[MACE-MPA-0 (machine-learned potential)] fluorite-type Sn2Pt, point defect Sc_Sn, 1 in 16: substitution energy = -1.9 eV
[GGA-PBEsol] L21 AlRu2Nb, point defect Mo_Nb, 1 in 8: density of states within about 0.4 eV of the Fermi energy = 0.214 states/eV per atom
[HSE] NbFeSr2O6 (P2_1/c) (remark: not the ground state): mean atomic volume = 12 Å^3/atom
[HSE] HgRb2GeSe4 (1 0 0) surface (I-4), 15.5 Å film: ionization energy = 5.8 eV